Simulation summary

| Formula | Space group | Theory | Remark | Result |
|---|---|---|---|---|
| MgZnO2 | No. 129 | rigid-ion Morse (force field) | - | atomic volume 9.3 Å³/atom |
| Ta6V2CrCo3 | No. 71 | r²SCAN | doubtful | formation energy per atom -0.07 eV atom⁻¹ |
| Ti4C2SSe | No. 187 | MACE-MPA-0 (machine-learned potential) | - | atomic volume 13.0 Å³/atom |
| MgAl2Se4 | I-42m | r²SCAN | - | incompressibility 41 GPa |